Crystal, Symmetry, Theory, Heat of formation [eV per atom], experiment
orthorhombic NaMnTe2, I2_12_12_1, r²SCAN, -0.6, -
NiAs-type BaO, -, HSEsol, -2.5, "BaO (Fm-3m): formation enthalpy -558.2 kJ/mol, or -2.893 eV/atom (298 K)"
rhombohedral CsF3, R-3m, r2SCAN+rVV10, -1.6, -
triclinic NaLi3TeO5, P-1, r²SCAN, -1.8, -